Computed values

r²SCAN+rVV10 run on Ag8Cu8Se32Sn7TcZn8 in C2, #5 finished: crystal density = 5.77 g cm⁻³, energy above the convex hull of competing phases = 55 meV/atom, energy of cohesion = 3.36 eV/atom, total density of states (TDOS) at EF = 0.02 per eV per atom
r²SCAN+rVV10 run on Nb6InBi in Pm-3 finished: crystal density = 9.73 g cm⁻³, energy above the convex hull of competing phases = 21 meV/atom, energy of cohesion = 5.79 eV/atom, total density of states (TDOS) at EF = 1.36 per eV per atom